DFT results

- α-cristobalite SiO<sub>2</sub>(101) with single silanols (one OH per surface Si) at 4.9 per nm², reaction O-Hf(NEtMe)3* + Me2NNH2 → O-Hf(NEtMe)2(NHNMe2)* + HNEtMe (co-reactant's ligand exchange; following O-H* + Hf(NEtMe)4 → O-Hf(NEtMe)3* + HNEtMe; the grafted Hf is bonded to one O and one OH of the surface), surface cell area 1.63 nm²: r²SCAN+rVV10 (remark: not checked against measurements) E<sub>ads</sub> before reaction (negative = bound) -1.08 eV, reaction energy after desorption of the gaseous product, relative to the separated reactants -0.14 eV, E(separated products, best site found) − E(separated reactants) -0.42 eV, reaction energy excluding product desorption (separated reactants to adsorbed products) -0.37 eV, energy of desorption of the gaseous product 0.22 eV
- an isolated pair of neutral Cu and Lu atoms, lowest electronic state found: scalar-relativistic r²SCAN energy of the highest occupied orbital at an internuclear distance of 0.35 Å -5.89 eV, energy of the highest occupied orbital at an internuclear distance of 0.4 Å -6.35 eV, energy of the highest occupied orbital at an internuclear distance of 0.45 Å -6.35 eV, energy of the highest occupied orbital at an internuclear distance of 0.5 Å -5.35 eV, energy of the highest occupied orbital at an internuclear distance of 0.6 Å -4.32 eV, energy of the highest occupied orbital at an internuclear distance of 0.7 Å -3.58 eV
- a-In–Ga–Zn–O with cation ratio In:Ga:Zn = 1:3:2, Zn atom (neighbours O at 1.92, 1.96 and 1.98 Å; H at 1.76 Å; nearest metal Ga at 2.96 Å; 1.76 Å from the defect) at interstitial H (charge -1; as H on metal; nearest metals Zn at 1.8 Å, In at 1.8 Å, Ga at 2.6 Å, Zn at 2.9 Å and Zn at 3.0 Å): HSE06 on r²SCAN geometries (remark: such values missed their lab check; a learned potential made the glass; usually not the lowest form at this charge) ⁶⁷Zn NMR quadrupolar coupling parameter C_Q 29.3 MHz, electric-field-gradient (EFG) asymmetry η 0.61
- abstraction MoOCl<sub>3</sub>(g) + CH<sub>3</sub>(g) → MoOCl<sub>2</sub>(g) + CH<sub>3</sub>Cl(g): PW6B95-D3(BJ)//ωB97X-D3(BJ) (remark: the same calculation in ωB97M-V missed its lab check on activation energies) enthalpy barrier at 298 K with respect to the free reactants on the triplet potential energy surface 15.4 kJ/mol
- gas-phase reaction GaH2(NH2) → GaH + NH3: transition-state theory on CCSD(T)//PBE0-D3(BJ) (remark: not checked against measurements) decadic logarithm of k∞ in s⁻¹ at a temperature of 200 °C -15.0, decadic logarithm of k∞ in s⁻¹ at a temperature of 300 °C -10.0, decadic logarithm of k∞ in s⁻¹ at a temperature of 400 °C -6.4
- rearranged form of bare β-Si3N4(0001), recoil ejection of N from the surface, N knocked outward at 0° to the surface normal, starting 0.46 Å below the highest atom, 3 N-Si bonds to the substrate, 1.50 nm² supercell at 0 K: r²SCAN+rVV10 on r²SCAN geometries (remark: not checked against measurements) energy cost of removing a neutral nitrogen atom with all atomic positions fixed 9.41 eV
- amorphous-state HfOF<sub>2</sub>, reaction Hf* + 4 F* + 3 SiBr4(g) → Hf vacancy + HfFBr3(g) + 3 SiFBr3(g) at a top Hf atom (originally bonded to 6 F), surface unit cell of 1.39 nm²: HSE06-D3(BJ)//r²SCAN+rVV10 (remark: r2SCAN+rVV10 missed its lab check on which materials etch; one site of one small amorphous model) ΔE<sub>rxn</sub> per atom removed (overall reaction) 1.65 eV
- CH3NCNCH3 adsorbed on Si-terminated CoSi2(111) precovered with 16.1 Si per nm², 1.12 nm² cell: RPBE//rev-vdW-DF2 (remark: the same calculation in rev-vdW-DF2 missed its lab check on clean surfaces) adsorption energy ΔE<sub>ads</sub> (exothermic negative) -0.62 eV, ΔΔE_ads vs. clean surface (positive = weaker binding) 0.67 eV
- CuAu-type InGaAs<sub>2</sub>, In antisite on the As site, total spin moment of 1 μB in the +1 charge state and 0 μB in the 0 charge state: HISS generalised configuration coordinate offset ΔQ between the +1 and 0 charge states 5.64 amu^½ Å, largest atomic displacement between the +1 and 0 charge states 0.35 Å
- SiGe:C (F-43m, N_C = 8.7×10²⁰ cm⁻³, 3.7% of Si sites), ordered alloy, neutral dopants in a periodic supercell, undoped r2SCAN lattice parameters, without SOC: HSE06 on r²SCAN geometries (remark: not checked against measurements) number of free charge carriers in the host bands per impurity atom 0.00, computed intrinsic band gap of the host material 1.100 eV
- clean Co(0001), surface Co atom (bonded to H and 9 Co; level with the adsorbate-free surface's top heavy atom; one of 2 alike) beside reacted B2H6 (split into B2H5 (on Co) and H (on Co)), 1.19 nm⁻² coverage: PBEsol ΔSCF on r²SCAN+rVV10 geometries (remark: its lab check passed, but had no case like this; other products may be lower; about the mean of a spin-split line) Co 2p3/2 binding energy shift relative to the substrate peak -0.15 eV
- Nb segregated to the coincidence interface between Mo(110) and N-terminated wurtzite AlN(000-1), A = 0.84 nm² per solute, coincidence lattice of 6:5 surface meshes, azimuthal rotation 19.5°, AlN strained by 1.4% and -0.6%: PBEsol (remark: the same calculation in r2SCAN missed its lab check; an idealized interface, with no sites tried inside the AlN; includes a transfer of charge that parted faces wouldn't have) Rice-Wang change in cleavage work per impurity atom (negative when embrittling), impurity left on the AlN side of the cleaved interface -3.91 eV
- melt-quenched amorphous InGaZnO<sub>4</sub> (quench rate 270 K/ps), O atom (bonded to 3 In; 3.74 Å from the defect) at an O vacancy holding one H (charge -1; as H on metal; the missing O was bonded to 2 In and 1 Ga; nearest metals Zn at 1.5 Å, In at 1.9 Å, Zn at 2.1 Å, Zn at 2.6 Å and Ga at 3.0 Å): LAK on r²SCAN geometries (remark: such values missed their lab check; a learned potential made the glass; metals trap two of the electrons, and in HSE06 such forms are almost never as stable as charge +1; includes a lasting rearrangement of the glass) nuclear quadrupole coupling constant C_Q of ¹⁷O 4.58 MHz
- gas-phase ligand exchange Rh(CH2CHCHCH2)Cp + AlCl3 → Rh(CH2CHCHCH2)Cl + AlCpCl2: transition-state theory with Eckart tunneling on PW6B95-D3(BJ)//ωB97X-D3(BJ) (remark: not checked against measurements; in ωB97M-V at 300 °C it's limited by the products' separation, so only an upper bound; overstated, as the saddle lies below the reactants) log10 of the high-pressure-limit rate constant (cm³ molecule⁻¹ s⁻¹) at 100 °C -27.1, log10 of the high-pressure-limit rate constant (cm³ molecule⁻¹ s⁻¹) at 200 °C -23.0, log10 of the high-pressure-limit rate constant (cm³ molecule⁻¹ s⁻¹) at 300 °C -20.4, log10 of the high-pressure-limit rate constant (cm³ molecule⁻¹ s⁻¹) at 400 °C -18.5
- monoclinic P21/c ZrO<sub>2</sub> co-doped with Al (6.25%) and W (3.12%) on the cation sublattice, zero pressure, one Zr<sub>29</sub>Al<sub>2</sub>WO<sub>64</sub> SQS: r²SCAN+rVV10 effective coordination number of Al 5.3, average bond distance of Al to its bonded neighbors 1.939 Å, effective coordination number of Zr 6.6, average bond distance of Zr to its bonded neighbors 2.133 Å, effective coordination number of W 5.9, average bond distance of W to its bonded neighbors 1.946 Å
- non-crystalline Ta<sub>2</sub>O<sub>5</sub> with 4.7 surface OH groups per square nanometer, reaction O-H* + HfCl4 → O-HfCl3* + HCl at a full inhibitor layer of acetic acid (bound by AcOH + OH* → C2H3O2* + H2O; 3.9 per nm²), less one molecule per cell,, in-plane cell area 1.27 nm², pressure of the gas 10 Pa: transition-state theory on ωB97M-V//r²SCAN+rVV10 (remark: not checked against measurements; one patch of a glass that a learned potential made; other bonds change too; the slab has a lower form; with estimated vibrations) base-10 logarithm of the per-site net rate in s⁻¹ at 150 °C, assuming no competing reactions 4.1, base-10 logarithm of the per-site net rate in s⁻¹ at 250 °C, assuming no competing reactions 4.1, base-10 logarithm of the per-site net rate in s⁻¹ at 350 °C, assuming no competing reactions 4.1
- In in place of one Ir atom 4.4 Å below the Ir(111) surface: rev-vdW-DF2 signed vertical distance of In above the clean slab's top atoms -4.38 Å, displacement Δr of In from its nominal lattice site 0.02 Å, shortest In–Ir distance 2.77 Å, q<sub>Bader</sub>(In) 0.88 e, maximum host-atom displacement 0.10 Å
- Pt(MeCp)Me3 adsorbed on Si(110), with one H on each top Si atom, molecular adsorption, coverage 0.80 nm⁻²: ωB97M-V//r²SCAN+rVV10 (remark: not checked against measurements) adsorbate binding energy E<sub>b</sub> (more negative = stronger binding) -0.59 eV
- polar orthorhombic (Pca21) ZrO2 with Ba on 3.12% of the cation sites and compensating vacancies on 1.56% of the O sites, clamped to the polar phase's (111) plane at -3% biaxial strain, in its own lowest orientation, one quasi-random Zr31BaO63 cell: PBEsol (remark: not checked against measurements) energy difference from the polar Pca2_1 film, E − E<sub>film</sub>(Pca2_1) 0.0 meV per formula unit
- gas-phase dissociation Me2NNH2⁺ → CH3NNH2⁺ + CH3, parent molecule: 1,1-dimethylhydrazine: ωB97M-V//ωB97X-D3(BJ) (remark: not checked against measurements) E<sub>diss</sub> at 0 K 2.49 eV
- C (Fd-3m), Fe migration by the interstitial mechanism, path: the lowest for long-range travel, charge 0: HSE06 (remark: a rival form or path lies close; the same calculation in r2SCAN missed its lab check) lowest principal value of the migration dipole tensor, P<sub>saddle</sub> − ⟨P<sub>ground</sub>⟩ with the ground state averaged over its orientations (positive when it dilates the lattice) -23.1 eV, intermediate principal value of the saddle-point elastic dipole tensor relative to the orientation-averaged ground state (positive = expansive) 17.4 eV, largest principal value of the saddle-point elastic dipole tensor relative to the orientationally averaged ground-state dipole tensor (positive for lattice expansion) 20.7 eV
- clean Pt(111), reaction Mo(NMe2)4 → C8H23MoN4* + H* (by C-H scission; Mo(NMe2)4 = tetrakis(dimethylamido)molybdenum), 1.07 nm² surface unit cell: r²SCAN+rVV10 C–H separation at the saddle point for the bond that breaks 1.72 Å, lower bound on ν<sub>imag</sub> of the transition state 567 cm-1, ZPE correction to the transition-state energy, relative to the separated reactants -0.04 eV
- surface reaction CH<sub>3</sub>CHCH_ads → CH<sub>3</sub>CCH_ads + H_ads on single-crystal Ru(10-11): harmonic transition-state theory on r²SCAN+rVV10//rev-vdW-DF2 (remark: the same calculation in rev-vdW-DF2 missed its lab check on barriers) base-10 logarithm of the forward reaction rate constant in s⁻¹ at 200 °C 12.3, base-10 logarithm of the forward reaction rate constant in s⁻¹ at 300 °C 12.4, base-10 logarithm of the forward reaction rate constant in s⁻¹ at 400 °C 12.6, log10 of the reverse rate coefficient in s⁻¹ per surface site at 300 °C, for unit coverages of the reacting species 4.8
- H-covered Cu(111) surface (atomic H adlayer), 0.9 nm² surface supercell: harmonic free energies on r²SCAN+rVV10//rev-vdW-DF2 (remark: rough, and ignores reactions) coverage in equilibrium with 10 Pa of H<sub>2</sub> at 200 °C 0.0 per nm², coverage in equilibrium with 10 Pa of H<sub>2</sub> at 300 °C 0.0 per nm², coverage in equilibrium with 10 Pa of H<sub>2</sub> at 400 °C 0.0 per nm²